quartz (O2Si) [P3221], Ga_i defect, most stable configuration on the diffusion path by PBEsol (remark: a rival form or path lies close; not checked against measurements) => relaxation volume ΔV_rel of the +3 charge state, Fermi energy at the valence band edge -7.0 Å³, ΔV_rel (q = +3, EF = EC) 30.6 Å³
MgAl2Si2 (magnesium aluminum silicide) [P-3m1], crystal structure from r2SCAN by LAK + Boltzmann transport with a constant relaxation time (remark: the same calculation in r2SCAN missed its lab check on Hall coefficients for a constant mean free path) => low-field ordinary Hall constant at 295 K for a field applied along the a direction (positive if hole-like) -77.8 ×10⁻¹⁰ m³/C, 295 K low-field ordinary Hall coefficient (B along c, electrons negative, holes positive) -115 ×10⁻¹⁰ m³/C, direction-averaged initial slope dρ_H/dB of the ordinary Hall resistivity at 295 K (negative if electron-like) -90.0 ×10⁻¹⁰ m³/C
hydroxylated monoclinic HfO2(-111), with 2.3 terminal OH and 2.3 bridging OH per nm², band of the antisymmetric C-H stretch of CH2 bonded to C and S (mixed with the antisymmetric C-H stretch of CH3 bonded to C; one mode per cell) at the reacting site after the step OH* + EtSH → SEt* + H2O, 1.3 nm² cell by PBEsol (remark: not checked against measurements; the product may have lower forms; rough, from few k-points) => total in-plane IR intensity per cell (both components added) 6.0 km/mol
N_O in a-InGaZnO4 (cooling rate 3 K/ps), O position, pre-defect bond distances (Å): 1.85 (Ga), 1.97 (Zn), 2.14 (Zn), 2.21 (In), EC − EF = 0, ref. ½N2 and ½O2 by HSE06 (remark: a learned potential made the glass; not checked against measurements, and a related check on crystals missed; a single hole may be bound too weakly; one site in one model) => ΔEf (charge 0) 4.69 eV
(0001) face of beta-Si3N4 carrying 6.0 NH2 sites and 6.0 NH sites per nm², band of the antisymmetric N-H stretch of NH2 bonded to Si (2 modes per cell) at the reacting site after the step N-H* + Hf(NMe2)4 → N-Hf(NMe2)3* + HNMe2, 1.5 nm² supercell by r2SCAN+rVV10 (remark: such values missed their lab check in r2SCAN+rVV10; the product may have lower forms) => ω_harm (lowest mode of the band) 3571 cm^-1, highest harmonic normal-mode frequency within the band 3598 cm^-1
the reaction MoHCp(CO)3* + O* → MoH(cyclo[CCHCHCHCH])(CO)3* + OH* on Mo(110) by rev-vdW-DF2 (remark: this method puts whole depositions too far uphill) => ΔE_rxn (species adsorbed separately) 1.08 eV
wurtzite GaN [P63mc], N_i–Al_Ga complex, charge +1, spin 1, about Cs symmetry, nucleus: N with 1 N at 1.26 Å and 2 Ga at 1.96 Å, part of the defect and with the most spin by DD-PBE0 on HSE06 geometries => a_iso(¹⁴N) 11.0 MHz, dipolar hyperfine coupling T of ¹⁴N (A∥ = A_iso + 2T) 12.8 MHz, CQ(¹⁴N) 0.54 MHz, integrated spin magnetization in the atom's Voronoi volume 0.804 electrons
*Al(CH3)3 decomposition to *Al(CH3)2 + *CH3 over the Al-terminated (001) facet of θ-phase CuAl2 with CH3 preadsorbed at 6.8 nm⁻², 1.46 nm² surface supercell by harmonic transition-state theory on r2SCAN+rVV10//rev-vdW-DF2 (remark: the same calculation in rev-vdW-DF2 missed its lab check on clean surfaces' barriers; the surface itself rearranges; the layer rearranges into a higher form than its reference, and a lower one may exist) => log10 k_fwd (s⁻¹) at 200 °C 1.7, log10 k_fwd (s⁻¹) at 300 °C 3.3, log10 k_fwd (s⁻¹) at 400 °C 4.4, base-10 logarithm of the per-site reverse rate constant in s⁻¹ at 300 °C and unit coverages 6.8, log10 of the reactive sticking coefficient at 300 °C, neglecting site blocking by the layer -9.3
a-Al2O3 (7.2 OH/nm²), reaction C3H9Si* + H2 → C3H10Si + H* at a full inhibitor layer of chlorotrimethylsilane (bound by SiMe3Cl + H* → SiC3H9* + HCl; 2.7 per nm²), 1.11 nm² surface unit cell by HSE06-D3(BJ)//r2SCAN+rVV10 (remark: r2SCAN+rVV10 missed its lab check on layers' densities and losses; one patch of a glass that a learned potential made; the slab has a lower form) => activation energy from the adsorbed state 2.25 eV, TS energy relative to separated reactants 2.17 eV, reaction energy to the adsorbed products, relative to the separated reactants 0.98 eV, reaction energy from the separated reactants to the separated products 1.40 eV, by-product desorption energy 0.42 eV
SiO2/Si3N4 stack, mean line of the regular Si atoms inside the amorphous SiO2 in a stack by r2SCAN ΔSCF on HSE06 geometries (remark: one small model of the interface; includes this model's interface dipole) => Si 2p core-level binding energy referenced to the a-Si3N4 VBM (calibrated against one experimental line) 102.59 eV
solid Ti(C11H20N3)(iPr-guan)(NMe2)2 (C11H20N3 has SMILES CC(C)(C)n1ccn(C(C)(C)C)c1=[N-]), crystallizing as discrete molecules in P212121, with Z = 4 for the primitive cell by rev-vdW-DF2 => Ti-N bond length (avg.) 2.024 Å, shortest intermolecular H···H distance 2.05 Å, closest intermolecular C···H contact 2.74 Å, shortest intermolecular C···C distance 3.37 Å
Se adatom defect in free-standing monolayer h-BN by HSE06 => thermodynamically stable charge state with the Fermi level at mid-gap 0.00 e, upper limit of the stable charge-state range 0.00 e, most negative thermodynamically stable charge -1 e